[HSE06 hybrid DFT] diamond cubic Si (Fd-3m), As on Si's site next to interstitial C, charge 0, spin 1/2, about Cs symmetry, nucleus: Si with 1 C at 1.86 Å and 3 Si at 2.32 to 2.43 Å, 1.86 Å from the atom with the most spin (remark: sensitive to the k-mesh; the isotropic part lacks core polarization): ²⁹Si HFC Axx (principal value of smallest magnitude) = 33.5 MHz, ²⁹Si hyperfine parameter A2 (principal values ordered by magnitude) = 35.0 MHz, largest-magnitude principal value of the ²⁹Si hyperfine tensor = 35.4 MHz
[HSE06 hybrid DFT] 4H-silicon carbide, F-on-C substitution (FC), 4H polytype, charge +2, spin 1/2, on the quasi-cubic site of C, about Cs symmetry, nucleus: Si with 4 C at 1.87 to 1.89 Å, 3.08 Å from the atom with the most spin (remark: this charge is never the stable one; the isotropic part lacks core polarization): ²⁹Si HFC Axx (principal value of smallest magnitude) = -24.4 MHz, ²⁹Si hyperfine parameter A2 (principal values ordered by magnitude) = -25.0 MHz, largest-magnitude principal value of the ²⁹Si hyperfine tensor = -26.8 MHz
[HSE06 hybrid DFT] beta-silicon nitride, Fe interstitial (Feᵢ), charge 0, spin 1, about S6 symmetry, nucleus: Si with 4 N at 1.73 to 1.74 Å, 3.46 Å from the atom with the most spin, mean of 6 alike (remark: the isotropic part lacks core polarization): ²⁹Si HFC Axx (principal value of smallest magnitude) = 2.95 MHz, ²⁹Si hyperfine parameter A2 (principal values ordered by magnitude) = 4.27 MHz, largest-magnitude principal value of the ²⁹Si hyperfine tensor = 4.44 MHz
[HSE06 hybrid DFT] alpha-quartz silica (P3₂21, no. 154), B–H defect pair (B_Si–Hᵢ), charge -1, spin 1/2, about C1 symmetry, nucleus: Si with 4 O at 1.58 to 1.63 Å, 2.37 Å from the atom with the most spin (remark: this charge is never the stable one; the isotropic part lacks core polarization): ²⁹Si HFC Axx (principal value of smallest magnitude) = 5.40 MHz, ²⁹Si hyperfine parameter A2 (principal values ordered by magnitude) = 6.83 MHz, largest-magnitude principal value of the ²⁹Si hyperfine tensor = 7.01 MHz
[HSE06 hybrid DFT] Si2N2O (Cmc21), Cu on Si's site, charge -2, spin 1/2, about C1 symmetry, nucleus: Si with 1 O at 1.64 Å and 3 N at 1.65 to 1.74 Å, 2.93 Å from the atom with the most spin (remark: the isotropic part lacks core polarization): ²⁹Si HFC Axx (principal value of smallest magnitude) = 4.12 MHz, ²⁹Si hyperfine parameter A2 (principal values ordered by magnitude) = 4.33 MHz, largest-magnitude principal value of the ²⁹Si hyperfine tensor = 5.74 MHz
[HSE06 hybrid DFT] zinc-blende SiGe (F-43m), vacancy of Ge, an ordered alloy, charge -3, spin 1/2, about C2v symmetry, nucleus: Si with 3 Ge at 2.47 to 2.56 Å and 1 Si at 2.73 Å, with the most spin, mean of 2 alike (remark: a lower, rearranged state exists; the state is in doubt; the isotropic part lacks core polarization): ²⁹Si HFC Axx (principal value of smallest magnitude) = -523 MHz, ²⁹Si hyperfine parameter A2 (principal values ordered by magnitude) = -532 MHz, largest-magnitude principal value of the ²⁹Si hyperfine tensor = -564 MHz